Computed values

PBEsol (partly with r2SCAN force constants) + T-matrix and Boltzmann transport run on wurtzite GaN, Al on the Ga site, neutral defects at 1e20 cm⁻³ (remark: the same calculation in r2SCAN missed its lab check) finished: average phonon-defect scattering rate at 1 THz due to force-constant changes only = 0.00051 ns⁻¹, average phonon-defect scattering rate at 1.5 THz due to force-constant changes only = 0.0028 ns⁻¹, average phonon-defect scattering rate at 2 THz due to force-constant changes only = 0.010 ns⁻¹, average phonon-defect scattering rate at 3 THz due to force-constant changes only = 0.081 ns⁻¹, average phonon-defect scattering rate at 4 THz due to force-constant changes only = 0.73 ns⁻¹, average phonon-defect scattering rate at 6 THz due to force-constant changes only = 4.7 ns⁻¹
HSE06 (partly with r2SCAN force constants) + T-matrix and Boltzmann transport run on GaInO4Zn (R3m, no. 160), Au on the Ga site, ordered cell, neutral defect density 1e20 cm⁻³ (remark: the same calculation in r2SCAN missed its lab check; the real, disordered material conducts heat much less well) finished: average phonon-defect scattering rate at 0.5 THz due to force-constant changes only = 0.013 ns⁻¹, average phonon-defect scattering rate at 1 THz due to force-constant changes only = 0.20 ns⁻¹, average phonon-defect scattering rate at 1.5 THz due to force-constant changes only = 1.1 ns⁻¹, average phonon-defect scattering rate at 2 THz due to force-constant changes only = 6.5 ns⁻¹, average phonon-defect scattering rate at 3 THz due to force-constant changes only = 50 ns⁻¹, average phonon-defect scattering rate at 4 THz due to force-constant changes only = 44 ns⁻¹
HSE06 (partly with r2SCAN force constants) + T-matrix and Boltzmann transport run on C (Fd-3m), Cl on C's site, charge +2, 1 unpaired electron, no free-carrier scattering, 1e20 defects/cm³ (remark: the same calculation in r2SCAN missed its lab check on dopants that give free carriers; leaves out scattering by the defect's spin or reorientation; from a small supercell, whose images affect the defect strongly; the force constants are rough) finished: average phonon-defect scattering rate at 4 THz due to force-constant changes only = 0.91 ns⁻¹, average phonon-defect scattering rate at 6 THz due to force-constant changes only = 6.3 ns⁻¹, average phonon-defect scattering rate at 8 THz due to force-constant changes only = 44 ns⁻¹, average phonon-defect scattering rate at 12 THz due to force-constant changes only = 180 ns⁻¹, average phonon-defect scattering rate at 16 THz due to force-constant changes only = 150 ns⁻¹, average phonon-defect scattering rate at 24 THz due to force-constant changes only = 110 ns⁻¹
PBEsol (partly with r2SCAN force constants) + T-matrix and Boltzmann transport run on zinc-blende InP, vanadium on the In site, charge q = 0, 2S = 2, n_def = 1×10²⁰ cm⁻³ (remark: the same calculation in r2SCAN missed its lab check; leaves out scattering by the defect's spin or reorientation) finished: average phonon-defect scattering rate at 0.5 THz due to force-constant changes only = 0.021 ns⁻¹, average phonon-defect scattering rate at 1 THz due to force-constant changes only = 0.68 ns⁻¹, average phonon-defect scattering rate at 1.5 THz due to force-constant changes only = 8.7 ns⁻¹, average phonon-defect scattering rate at 2 THz due to force-constant changes only = 37 ns⁻¹, average phonon-defect scattering rate at 3 THz due to force-constant changes only = 1.9 ns⁻¹
HSE06 (partly with r2SCAN force constants) + T-matrix and Boltzmann transport run on corundum (Al2O3), Se on the O site, neutral defects at 1e20 cm⁻³ (remark: the same calculation in r2SCAN missed its lab check) finished: average phonon-defect scattering rate at 2 THz due to force-constant changes only = 0.85 ns⁻¹, average phonon-defect scattering rate at 3 THz due to force-constant changes only = 5.0 ns⁻¹, average phonon-defect scattering rate at 4 THz due to force-constant changes only = 21 ns⁻¹, average phonon-defect scattering rate at 6 THz due to force-constant changes only = 210 ns⁻¹, average phonon-defect scattering rate at 8 THz due to force-constant changes only = 180 ns⁻¹, average phonon-defect scattering rate at 12 THz due to force-constant changes only = 210 ns⁻¹
PBEsol (partly with r2SCAN force constants) + T-matrix and Boltzmann transport run on wurtzite AlN (P63mc), interstitial Na, charge +1, no free-carrier scattering, 1e20 defects/cm³ (remark: the same calculation in r2SCAN missed its lab check on dopants that give free carriers; the defect's scattering is probably a little low) finished: average phonon-defect scattering rate at 2 THz due to force-constant changes only = 0.19 ns⁻¹, average phonon-defect scattering rate at 3 THz due to force-constant changes only = 0.98 ns⁻¹, average phonon-defect scattering rate at 4 THz due to force-constant changes only = 3.1 ns⁻¹, average phonon-defect scattering rate at 6 THz due to force-constant changes only = 41 ns⁻¹, average phonon-defect scattering rate at 8 THz due to force-constant changes only = 100 ns⁻¹, average phonon-defect scattering rate at 12 THz due to force-constant changes only = 130 ns⁻¹
r2SCAN + T-matrix and Boltzmann transport run on MgO (Fm-3m, no. 225), H on the O site, N_defect = 1e20 cm^-3, charge state +1, free-carrier scattering omitted (remark: this method missed its lab check on dopants that give free carriers; the defect's scattering is probably a little low) finished: average phonon-defect scattering rate at 2 THz due to force-constant changes only = 0.33 ns⁻¹, average phonon-defect scattering rate at 3 THz due to force-constant changes only = 1.6 ns⁻¹, average phonon-defect scattering rate at 4 THz due to force-constant changes only = 4.4 ns⁻¹, average phonon-defect scattering rate at 6 THz due to force-constant changes only = 50 ns⁻¹, average phonon-defect scattering rate at 8 THz due to force-constant changes only = 47 ns⁻¹, average phonon-defect scattering rate at 12 THz due to force-constant changes only = 97 ns⁻¹
r2SCAN + T-matrix and Boltzmann transport run on zinc-blende AsGa, P on the Ga site, neutral defects at 1e20 cm⁻³ (remark: this method missed its lab check) finished: average phonon-defect scattering rate at 0.5 THz due to force-constant changes only = 0.98 ns⁻¹, average phonon-defect scattering rate at 1 THz due to force-constant changes only = 39 ns⁻¹, average phonon-defect scattering rate at 1.5 THz due to force-constant changes only = 290 ns⁻¹, average phonon-defect scattering rate at 2 THz due to force-constant changes only = 100 ns⁻¹, average phonon-defect scattering rate at 3 THz due to force-constant changes only = 43 ns⁻¹, average phonon-defect scattering rate at 4 THz due to force-constant changes only = 31 ns⁻¹
r2SCAN + T-matrix and Boltzmann transport run on wurtzite ZnO (P63mc), interstitial H, charge +1, no free-carrier scattering, 1e20 defects/cm³ (remark: this method missed its lab check on dopants that give free carriers; the defect's scattering is probably a little low; the longest shear waves are probably too slow; rough, as an atom is too loosely held to be harmonic) finished: average phonon-defect scattering rate at 0.5 THz due to force-constant changes only = 0.31 ns⁻¹, average phonon-defect scattering rate at 1 THz due to force-constant changes only = 8.1 ns⁻¹
HSE06 (partly with r2SCAN force constants) + T-matrix and Boltzmann transport run on beta-Ga2O3, Zn on the Ga site, Ga tetrahedral site, q = -1, defect density 1e20 cm⁻³, without phonon–carrier scattering (remark: the same calculation in r2SCAN missed its lab check on dopants that give free carriers; the defect's scattering is probably a little low) finished: average phonon-defect scattering rate at 1.5 THz due to force-constant changes only = 0.39 ns⁻¹, average phonon-defect scattering rate at 2 THz due to force-constant changes only = 1.8 ns⁻¹, average phonon-defect scattering rate at 3 THz due to force-constant changes only = 11 ns⁻¹, average phonon-defect scattering rate at 4 THz due to force-constant changes only = 31 ns⁻¹, average phonon-defect scattering rate at 6 THz due to force-constant changes only = 47 ns⁻¹
r2SCAN + T-matrix and Boltzmann transport run on zinc-blende AlP, C on the P site, N_defect = 1e20 cm^-3, charge state -1, free-carrier scattering omitted (remark: this method missed its lab check on dopants that give free carriers; the defect's scattering is probably a little low) finished: average phonon-defect scattering rate at 1 THz due to force-constant changes only = 0.018 ns⁻¹, average phonon-defect scattering rate at 1.5 THz due to force-constant changes only = 0.12 ns⁻¹, average phonon-defect scattering rate at 2 THz due to force-constant changes only = 0.53 ns⁻¹, average phonon-defect scattering rate at 3 THz due to force-constant changes only = 5.0 ns⁻¹, average phonon-defect scattering rate at 4 THz due to force-constant changes only = 28 ns⁻¹, average phonon-defect scattering rate at 6 THz due to force-constant changes only = 110 ns⁻¹
PBEsol (partly with r2SCAN force constants) + T-matrix and Boltzmann transport run on 4H-CSi, Ca on the Si site, 4H polytype, quasi-cubic Si site, q = +1, spin moment 3 μ_B, defect density 1e20 cm⁻³, without phonon-carrier scattering (remark: the same calculation in r2SCAN missed its lab check on dopants that give free carriers; the defect's scattering is probably a little low; leaves out scattering by the defect's spin or reorientation; from a small supercell, whose images affect the defect strongly) finished: average phonon-defect scattering rate at 2 THz due to force-constant changes only = 1.5 ns⁻¹, average phonon-defect scattering rate at 3 THz due to force-constant changes only = 13 ns⁻¹, average phonon-defect scattering rate at 4 THz due to force-constant changes only = 190 ns⁻¹, average phonon-defect scattering rate at 6 THz due to force-constant changes only = 120 ns⁻¹, average phonon-defect scattering rate at 8 THz due to force-constant changes only = 110 ns⁻¹, average phonon-defect scattering rate at 12 THz due to force-constant changes only = 96 ns⁻¹
HSE06 (partly with r2SCAN force constants) + T-matrix and Boltzmann transport run on diamond cubic Si, substitutional Ta, charge 0, 1 unpaired e⁻, defect conc. 1E20/cm³ (remark: the same calculation in r2SCAN missed its lab check; leaves out scattering by the defect's spin or reorientation; rough, as its electronic state depends on the k-points) finished: average phonon-defect scattering rate at 1 THz due to force-constant changes only = 0.49 ns⁻¹, average phonon-defect scattering rate at 1.5 THz due to force-constant changes only = 2.8 ns⁻¹, average phonon-defect scattering rate at 2 THz due to force-constant changes only = 10 ns⁻¹, average phonon-defect scattering rate at 3 THz due to force-constant changes only = 120 ns⁻¹, average phonon-defect scattering rate at 4 THz due to force-constant changes only = 200 ns⁻¹, average phonon-defect scattering rate at 6 THz due to force-constant changes only = 94 ns⁻¹
PBEsol (partly with r2SCAN force constants) + T-matrix and Boltzmann transport run on β-N4Si3 (P6_3/m, no. 176), Ta on the Si site, N_defect = 1e20 cm^-3, charge state +1, free-carrier scattering omitted (remark: the same calculation in r2SCAN missed its lab check on dopants that give free carriers; the defect's scattering is probably a little low; this method makes the pure crystal's conductivity far too high) finished: average phonon-defect scattering rate at 2 THz due to force-constant changes only = 1.2 ns⁻¹, average phonon-defect scattering rate at 3 THz due to force-constant changes only = 12 ns⁻¹, average phonon-defect scattering rate at 4 THz due to force-constant changes only = 19 ns⁻¹, average phonon-defect scattering rate at 6 THz due to force-constant changes only = 100 ns⁻¹, average phonon-defect scattering rate at 8 THz due to force-constant changes only = 87 ns⁻¹, average phonon-defect scattering rate at 12 THz due to force-constant changes only = 59 ns⁻¹
PBEsol (partly with r2SCAN force constants) + T-matrix and Boltzmann transport run on c-BN, O on the N site, N_defect = 1e20 cm^-3, charge state +1, free-carrier scattering omitted (remark: the same calculation in r2SCAN missed its lab check on dopants that give free carriers; the defect's scattering is probably a little low) finished: average phonon-defect scattering rate at 3 THz due to force-constant changes only = 0.014 ns⁻¹, average phonon-defect scattering rate at 4 THz due to force-constant changes only = 0.046 ns⁻¹, average phonon-defect scattering rate at 6 THz due to force-constant changes only = 0.26 ns⁻¹, average phonon-defect scattering rate at 8 THz due to force-constant changes only = 0.93 ns⁻¹, average phonon-defect scattering rate at 12 THz due to force-constant changes only = 6.9 ns⁻¹, average phonon-defect scattering rate at 16 THz due to force-constant changes only = 36 ns⁻¹
HSE06 (partly with r2SCAN force constants) + T-matrix and Boltzmann transport run on diamond-cubic Ge (Fd-3m), O on Ge's site, neutral, O relaxed off the site, 1e20 defects/cm³ (remark: the same calculation in r2SCAN missed its lab check; from a small supercell, whose images affect the defect strongly; rough, as an atom is too loosely held to be harmonic; rough, as it relaxed to another structure than r2SCAN's; that move may be an artifact of one k-point; rough, as its distortion may be an artifact of one k-point) finished: average phonon-defect scattering rate at 0.5 THz due to force-constant changes only = 5.7 ns⁻¹, average phonon-defect scattering rate at 1 THz due to force-constant changes only = 53 ns⁻¹, average phonon-defect scattering rate at 1.5 THz due to force-constant changes only = 58 ns⁻¹, average phonon-defect scattering rate at 2 THz due to force-constant changes only = 85 ns⁻¹, average phonon-defect scattering rate at 3 THz due to force-constant changes only = 98 ns⁻¹, average phonon-defect scattering rate at 4 THz due to force-constant changes only = 91 ns⁻¹